near-interface N_O plus F in an a-HfO2/a-In2O3 stack, a-In2O3 side of interface 1, d = 5.5 Å
functional: r2SCAN
remark: one site in one model; includes a wider rearrangement of the stack; an unsure charge correction; its depth differs with its charge; not checked against measurements
DFT reaction energy of passivation against F2 molecules, EF at mid-gap in amorphous In2O3 (negative values exothermic): -3.05 eV
E_reaction (passivation by HF, −1/2 H2) at EF = E_midgap of a-In2O3, negative for exothermic: -0.23 eV

an O vacancy with added 2 F near the interface of SiO2 on Si0.75Ge0.25(110) strained to Si, 0.3 Å into the amorphous SiO2 from interface 1
functional: HSE06
remark: one site in one model; not checked against measurements
final-minus-initial energy of the passivation reaction, exchanging atoms with molecular F2, at EF = Ev + Eg/2 of Si0.75Ge0.25: -8.02 eV
passivation reaction energy (negative if exothermic) from 2 HF, releasing H2 (Fermi level at mid-gap of Si0.75Ge0.25): -2.21 eV

•N≡Al2Ga dangling bond with an added F, near the interface of SiO2 on polar-face Al0.25Ga0.75N, distance from interface 2 1.0 Å, within Al0.25Ga0.75N, (000-1) N-face in contact with SiO2
functional: HSE06
remark: one site in one model; the site was built around H, so may be tight; a lower structure may be missing; not checked against measurements
final-minus-initial energy of the passivation reaction, exchanging atoms with molecular F2, at EF = Ev + Eg/2 of Al0.25Ga0.75N: -1.01 eV
passivation energy ΔE_pass with HF as precursor and 1/2 H2 as by-product (negative = exothermic), EF at midgap of Al0.25Ga0.75N: 1.89 eV

dangling bond on a Si atom bonded to three N, with F added, near the interface of Si3N4 on the polar orientations of Al0.25Ga0.75N, amorphous Si3N4 on Al0.25Ga0.75N(000-1) (N face), interface no. 2, 5.1 Å from the interface into the Si3N4
functional: HSE06
remark: one site in one model; the site was built around H, so may be tight; a lower structure may be missing; not checked against measurements
final-minus-initial energy of the passivation reaction, exchanging atoms with molecular F2, at EF = Ev + Eg/2 of Al0.25Ga0.75N: -5.71 eV
passivation energy ΔE_pass with HF as precursor and 1/2 H2 as by-product (negative = exothermic), EF at midgap of Al0.25Ga0.75N: -2.81 eV